crystal & symmetry & system & theory & remark & result \\
\hline
GeBiInTe4 & - & 2D sheet, both in-plane lattice constants changed by -1% & PBE & - & calculated E_g^dir 0.700 eV \\
C54 TiGe2 & Fddd & - & PET-OMAD-S (machine-learned potential) & - & ΔH_f -0.53 eV per atom \\
ZrSSe & - & sheet & r²SCAN & - & mean nearest-neighbour distance 2.595 Å; thickness t measured between outermost atomic centres 3.361 Å; unit cell dimension a 7.285 Å; cell parameter along the b axis 12.62 Å; Zr-site bond length averaged over the 6 nearest neighbours 2.655 Å \\
barium iron tantalate (Ba2FeTaO6) & P4/mmm, No. 123 & [001], [110] shear strain component = +1.5% & LAK & - & N(E) within ~0.2 eV of E_F 0.089 states/eV per atom; spin polarisation in the vicinity of the Fermi level -42.65 %; maximum site-projected spin moment 4.100 Bohr magnetons \\
Si4Ge3C & P-43m, No. 215 & uniaxially strained by -0.5% along [111] & GFN1-xTB (tight binding) & - & calculated band gap 0.00 eV \\
CuAu-I ordered InGaAs2 & P-4m2, No. 115 & (001) in-plane biaxial strain of +0.75% & revPBE & without LO-TO splitting & ω_max(Γ) 223 cm⁻¹ \\
HfZrN2Cl2 & - & 2D sheet & PBE & doubtful & conduction band minimum below the vacuum level 4.52 eV \\
YScAlN3 & Imm2, No. 44 & - & SevenNet-l3i5 (machine-learned potential) & - & ΔH_f -1.45 eV per atom \\